Calculated properties

| formula | space group | system | theory | remark | result |
|---|---|---|---|---|---|
| InZn3Ag3 | P6_3/m, #176 | - | HSE06 | - | density of states N(E) averaged over approximately EF ± 0.4 eV 0.213 states/eV per atom |
| InCsBr3 | P-1, #2 | (110) slab, 8.4 Å slab | MS2 | doubtful: it includes the strain energy of another functional's geometry | surface formation energy 0.26 J/m2 |
| BiTe2 | C2/m, #12 | 2D sheet, 3 ML | optB86b-vdW | - | CBM depth below vacuum 4.14 eV |
| Ir4ZrCaSi4 | P4/mmm, #123 | Al substituting for Si (site 2 of 2), 1 in every 16 substituted | PBEsol | - | substitution energy E_sub 0.70 eV |
| Al7Ag | Fm-3m, #225 | Li substituting for Ag, 1 in every 4 substituted | r2SCAN+SOC | - | substitution energy E_sub -0.37 eV |
| LaYAsSb | R3m | (11-20) surface, 4.3 Å film | r2SCAN | - | surface formation energy 0.93 J/m2 |
| CdSiN2 | Pna2_1, #33 | - | HSE06 | - | volume per atom 11.8 Å³ per atom |
| AlGa7Se7S | P3m1, #156 | neutral Ga on the Se site (site 6 of 7), 48-atom simulation cell | HSE06+D3(BJ) | - | theoretical HOMO-LUMO energy gap ΔEHL 0.000 eV |